Simulation summary

r²SCAN run on Sr2Zn2Ga (C2/c) finished: unscreened Drude plasma energy = 2.79 eV, minimum Drude plasma frequency over polarization directions = 2.18 eV, ħω of the lowest plasmon = 10.66 eV, LSPR quality factor −ε′/ε″ (λ = 633 nm) = 0.62, α_s (opaque sample) = 37 %, luminous transmittance of a 10 nm thick film = 33 %
r²SCAN run on BaSrAu2 (Amm2) finished: unscreened Drude plasma energy = 3.86 eV, minimum Drude plasma frequency over polarization directions = 3.14 eV, ħω of the lowest plasmon = 2.13 eV, width of the transparent window on the high-energy side of the plasmon = 0.00 eV, LSPR quality factor −ε′/ε″ (λ = 633 nm) = 0.76, α_s (opaque sample) = 45 %
r²SCAN run on BaPt₄Ge (No. 12) finished: unscreened Drude plasma energy = 2.29 eV, minimum Drude plasma frequency over polarization directions = 1.38 eV, ħω of the lowest plasmon = 12.20 eV, LSPR quality factor −ε′/ε″ (λ = 633 nm) = 0.03, α_s (opaque sample) = 42 %, luminous transmittance of a 10 nm thick film = 24 %
r²SCAN run on Sc2TaNbC4 (P2/m) finished: unscreened Drude plasma energy = 3.45 eV, minimum Drude plasma frequency over polarization directions = 3.33 eV, α_s (opaque sample) = 50 %, luminous transmittance of a 10 nm thick film = 30 %, average interband ε₂ between 800 and 2500 nm = 26